Computed values

β′-MoO3
functional: DFT-r2SCAN
electronic dielectric constant: 5.48
refractive index: 2.34
optical birefringence: 0.502
sub-bandgap reflectance: 0.161
electronic polarizability: 7.67 Å³ per formula unit
largest ωLO among the polar modes: 1013 cm^-1
expt.: MoO3 (Pnma): electronic permittivity 5.31, refractive index 2.3

BaBi2Te4 in Cmcm
functional: r2SCAN and r2SCAN+rVV10
remark: has imaginary modes
electronic dielectric constant: 16.4
refractive index: 4.05
optical birefringence: 0.702
sub-bandgap reflectance: 0.365
electronic polarizability: 51.9 Å³ per formula unit
largest ωLO among the polar modes: 148 cm^-1

BaSrZrO4 in I4mm, tetragonal
functional: DFT-HSE06
electronic dielectric constant: 3.82
refractive index: 1.96
optical birefringence: 0.028
sub-bandgap reflectance: 0.104
electronic polarizability: 13.1 Å³ per formula unit

RbPdF3 in Pm-3m, cubic
functional: r2SCAN and HSE06
electronic dielectric constant: 3.18
ε_ionic: 4.04
refractive index: 1.78
optical birefringence: 0.000
sub-bandgap reflectance: 0.079
electronic polarizability: 7.99 Å³ per formula unit